DFT results

Compound  Symmetry  Case  Theory  Remark  Result
Hf6Fe5Ni  Immm  -  hybrid DFT (HSE06)  -  average DOS within approximately ±0.4 eV of the Fermi level 0.392 states/eV per atom
Cd3SSeTe  Cc  -  DFT (LDA)  -  hole effective mass m$_h$* harmonically averaged over directions 0.147 m_e
MgY3Zn4  R-3m  In substituting for Mg, 1 in 4  hybrid DFT (HSE06)  doubtful: it includes the strain energy of another functional's geometry  energy of substitution -0.19 eV
SrSn4  C2/c  -  HISS  -  average DOS within approximately ±0.4 eV of the Fermi level 0.395 states/eV per atom
Hf2S3Se  -  neutral Hf vacancy (next to 3 S and 3 Se) in a sheet, 36-atom cell  hybrid DFT (HSE06)  doubtful  total spin magnetic moment of the cell 2 μB
ZnMoNb$_2$  P4/mmm  hafnium substituting for niobium (HfNb), 1 in every 16 substituted  DFT (r2SCAN)  -  average DOS within approximately ±0.4 eV of the Fermi level 0.529 states/eV per atom
InNb$_4$Te$_4$Se$_4$  F$\bar{4}$3m  -  WC  -  average DOS within approximately ±0.4 eV of the Fermi level 0.625 states/eV per atom
(10$\bar{1}$1) Ni$_7$Nb$_6$ surface  R$\bar{3}$m  thickness t = 12.4 Å  hybrid DFT (HSE06)  doubtful: it includes the strain energy of another functional's geometry  specific surface energy 2.65 J m-2
RuPt2Au  R-3m  (11-20) surface, 5.5 Å film  DFT-PBEsol  -  average DOS within approximately ±0.2 eV of the Fermi level 1.325 states/eV per atom
pyrite-type PtN$_2$  -  -  DFT (r2SCAN)  -  mean atomic volume 9.4 Å³ per atom
W2Ag2CuAl3  P4mm  Ti substituting for W (next to 4 Ag, 4 Al and 4 Cu), 1 in 8  DFT (r2SCAN)  -  unit cell dimension a 3.799 Å; c-axis lattice parameter 8.430 Å; average bond length at the dopant site (12 nearest neighbors) 2.769 Å; lattice volume change on a per-atom basis 0.404 %
Ca2Pt3Cu  R-3m  -  DFT-PBEsol  -  mean atomic volume 17.7 Å³ per atom
Mn  I-43m  Cd substituting for Mn (site 3 of 4), 1 in 29  PET-OMat-S (machine-learned potential)  -  energy of substitution 3.18 eV
TlGdSe$_2$  R$\bar{3}$m  -  PBEsol+SOC  doubtful  maximum site-projected spin moment 6.724 μB; maximum absolute local orbital moment 0.055 μB
(010) Mo$_3$Zr$_2$Ge$_4$ surface  P2$_1$/c  thickness t = 10.2 Å  hybrid DFT (HSE06)  -  work function 3.68 eV
ScTaS4  P2/m  sheet, 1 layer  rev-vdW-DF2  -  conduction band minimum below the vacuum level 6.10 eV
(100) TlSbF$_6$ surface  C2/m  thickness t = 15.3 Å  TASK  -  conduction band minimum below the vacuum level 3.45 eV
AlIn$_4$PAs$_4$  I$\bar{4}$m2  -  PET-MAD-S 1.6 (machine-learned potential)  -  elastic stiffness constant C$_{44}$ 38.90 GPa; Poisson's ratio (Voigt–Reuss–Hill average) 0.295; Vickers hardness (empirical model) 4.334 GPa; polycrystalline longitudinal elastic wave velocity v$_l$ 4.405 km s⁻¹; v$_t$ (polycrystal) 2.376 km s⁻¹; Θ$_D$ (elastic) 264.3 K
Ga$_3$PtSr  C2/c  silicon substituting for gallium (SiGa) (5-fold site), 1 in every 18 substituted  DFT (LDA)  -  average DOS within approximately ±0.4 eV of the Fermi level 0.340 states/eV per atom
KTbS2  R-3m  -  DFT-PBEsol  -  maximum site-projected spin moment 5.865 μB
Ta8Au  I4/mmm  (110) surface, 20.4 Å film  DFT (r2SCAN)  -  work function 4.82 eV
TiS  I4$_1$md  zirconium substituting for titanium (ZrTi), 1 in every 18 substituted  DFT (r2SCAN)  -  unit cell dimension a 3.245 Å; c-axis lattice parameter 11.39 Å; average bond length at the dopant site (6 nearest neighbors) 2.545 Å; lattice volume change on a per-atom basis 1.316 %
Hf2MnIr  P4/mmm  (110) surface, 6.7 Å film  DFT (r2SCAN)  -  magnetic moment 0.67 μB/atom
AlZn$_2$Cu  I4/mmm  neutral vacancy on the copper sublattice (VCu), supercell size: 36 atoms  HSE12s  -  average DOS within approximately ±0.4 eV of the Fermi level 0.272 states/eV per atom